Calculated properties

Sb₄S₂SeTe₃ (No. 8), sheet, 2-layer
functional: mTASK
average electron effective mass: 0.27 m_e

dizirconium silicide (No. 139), (100) surface plane, film thickness 5.8 Å
functional: r²SCAN+rVV10
γ_surf: 2.1 J m-2

ZrV₂Ru₃ (No. 123)
functional: SevenNet-0 (machine-learned potential)
mean atomic volume: 15 Å^3/atom

AgCu₂Zn₃ (No. 123)
functional: r²SCAN+SOC
formation energy per atom: -0.1 eV atom⁻¹

MgBiS₂Br, (100) film, ~13 Å thick, indexed on the ordered crystal's axes
functional: HISS
E_vac − E_VBM: 5.9 eV

KNO2 (P21/c), (001) surface, 13.4 Å film
functional: DFT-PBEsol
CBM depth below vacuum: 2.7 eV

Ba₂AuZn₃ (No. 69), substitutional Ga impurity at the Au site, site fraction 1/4
functional: DFT-HSE06
density of electronic states g(E) within roughly 0.4 eV on either side of the Fermi level: 0.599 states/eV per atom

BeAg2SnSe4 (I-4), Bi substituting for Se, 1 in 16
functional: DD-RSH-CAM
theoretical widest band gap in the vicinity of the Fermi level: 0.724 eV
theoretical energy gap between occupied and unoccupied states: 0.724 eV
total magnetic moment per cell: 1 Bohr magnetons
largest single-site spin moment (m_max): 0.221 Bohr magnetons